Computed values

Formula  Space group  System  Method  Remark  Ionization energy [eV]
SrP2  P21/c  (001) surface, 8.9 Å film  PBEsol  doubtful: the cells may differ in a second way, such as a distortion that only some of them made, so their differences needn't come from the stated change  3.60
BaTiS₄ (barium titanium sulfide)  #15  (110) slab, 12.7 Å thin film  PBEsol  -  4.82
BeCuGaSe₃ (beryllium copper gallium selenide)  #8  (010) slab, 3.8 Å thin film  HSE06  -  6.01
Cu₂ZnGeS₂Se₂(010) slab  #31  13.2 Å thin film  PBEsol  -  4.90
Al₅As₂Sb₃(010) slab  #8  4.2 Å thin film  rev-vdW-DF2  -  5.50
Li₂AgAsS₄(100) slab  #121  8.3 Å thin film  GAM  -  5.84
InSnI₃ (indium tin iodide)  #12  (001) slab, 11.6 Å thin film  LDA  -  5.71
Bi3GaO6  P21/c  (001) surface, 12.2 Å film  LDA  doubtful: the cells may differ in a second way, such as a distortion that only some of them made, so their differences needn't come from the stated change  4.78
Hf₂SnSe₆ (hafnium tin selenide)  #12  free-standing 2D crystal, number of layers: 1  r²SCAN+D3(BJ)  -  6.13
Pt₃Se₄Te₂  -  free-standing 2D crystal  PBEsol  doubtful  5.04
Mg2VI6  P-31m  sheet, 1 layer  r2SCAN  -  5.47
BiGaO₃ (bismuth gallium oxide)  #148  (112̄0) slab, 5.2 Å thin film  r²SCAN+D3(BJ)-ATM  -  6.64
AgZn₂GaS₄ (silver zinc gallium sulfide)  #121  (100) slab, 13.7 Å thin film  HSE06  -  6.81
NaCa₃Bi₂H (sodium calcium bismuth hydride)  #71  (100) slab, 9.2 Å thin film  LDA  -  2.97
vanadium diselenide  #187  free-standing 2D crystal, number of layers: 1  rVV10  -  5.69
CuIrS₂ (copper iridium sulfide)  #12  (100) slab, 5.8 Å thin film  PBEsol  doubtful: the cells may differ in a second way, such as a distortion that only some of them made, so their differences needn't come from the stated change  4.40
ZrSnSe₄ (zirconium tin selenide)  #13  free-standing 2D crystal, 2L  HSEsol  doubtful: this k-mesh is coarse for a metal  6.59
scandium triiodide  #148  free-standing 2D crystal, 4L  LDA  -  6.48
Sb₆Se₄Te₅  #12  free-standing 2D crystal, number of layers: 1  LDA  -  5.03
InAl₃AsSb₃(010) slab  #8  6.5 Å thin film  PBEsol  -  4.98
IrSF  #156  free-standing 2D crystal, number of layers: 1  HSE06+D3(BJ)  doubtful  6.60
potassium hexafluorobromate(112̄0) slab  #166  3.8 Å thin film  HISS+SOC  -  9.44
PbClBr(110) slab  #62  3.9 Å thin film  HSE06  -  7.60
Rb₂CuTaSe₄ (rubidium copper tantalum selenide)  #70  (010) slab, 17.3 Å thin film  HISS  -  5.31
ScTlGeCl₆(112̄0) slab  #149  10.0 Å thin film  HSE06  -  7.29
cotunnite (lead(II) chloride)  -  (110) slab, 3.6 Å thin film  PBEsol  -  6.60
Rb₄KF₅ (rubidium potassium fluoride)  #87  (100) slab, 8.8 Å thin film  HSE06  -  6.89
GeSc₂Te₄(100) slab  #119  14.6 Å thin film  r2SCAN  -  4.91
RbLiSnF₆ (rubidium lithium tin fluoride)  #149  (112̄0) slab, 8.1 Å thin film  r2SCAN  -  7.10
La4CoCl5  C2/m  (010) surface, 8.7 Å film  HSE06  -  2.43
IrPS₃Se  #12  free-standing 2D crystal, number of layers: 1  r²SCAN+D3(BJ)-ATM+SOC  -  5.83
NaMoO₃F(010) slab  #11  7.4 Å thin film  MS2  -  8.31